According to r2SCAN+D3(BJ), LaFBr2 (P6_3/mmc) (under uniaxial strain of -1.5% in the [11-20] direction) (remark: without LO-TO splitting) has a maximum zone-center phonon frequency (no LO-TO splitting) of 322 cm^-1.
According to PET-OMat-S+D3(BJ) (machine-learned potential), WAlO4 (C2/m) (ε_biax = -1% in the (010) plane) (remark: doubtful; without LO-TO splitting) has a maximum zone-center phonon frequency (no LO-TO splitting) of 858 cm^-1.